DFT results

crystal & symmetry & case & method & result \\
\hline
Al4Te4BrClI2 & P1 & - & r2SCAN+D3(BJ) & formation enthalpy -0.88 eV atom⁻¹ \\
Ag5Cu & P-3m1 & - & HSE06 & lowest q = 0 optical phonon frequency ν_opt (minus sign if imaginary) 35.23 cm⁻¹ \\
Pd2Tl3 & P-3m1 & - & rVV10 & D(E) averaged from about 0.2 eV below to about 0.2 eV above EF 0.338 states/eV per atom \\
BeMgZn2S4 & P-42m & (100) biaxial strain, ε∥ = -1.5%, ε⊥ = 0 & PBEsol & static dielectric constant 8.0 \\